scission of a ring bond in cyclo[CCCHCH(O)CH]*, yielding CHCCCHCHO*, on Rh(100) / harmonic transition-state theory on r²SCAN+rVV10//rev-vdW-DF2 (remark: the same calculation in rev-vdW-DF2 missed its lab check on barriers) / log10 of the forward rate constant in s⁻¹ (200 °C) 1.4 / log10 of the forward rate constant in s⁻¹ (300 °C) 3.6 / log10 of the forward rate constant in s⁻¹ (400 °C) 5.2 / log10 of the backward rate constant in s⁻¹ (300 °C) -4.2
reaction H$_2$O* → OH* + H* on Ru(0001) precovered with 2.9 TMM per nm², 1.02 nm² cell, tmm: trimethylenemethane / harmonic transition-state theory on optB88-vdW//rev-vdW-DF2 (remark: the same calculation in rev-vdW-DF2 missed its lab check on clean surfaces' barriers) / log10 of the forward rate constant in s⁻¹ (200 °C) 4.5 / log10 of the forward rate constant in s⁻¹ (300 °C) 5.4 / log10 of the forward rate constant in s⁻¹ (400 °C) 6.1 / log10 of the backward rate constant in s⁻¹ (300 °C, per site at unit coverages) 4.0 / log10 of the reaction probability per collision from the gas (300 °C, if the layer doesn't block it) -6.1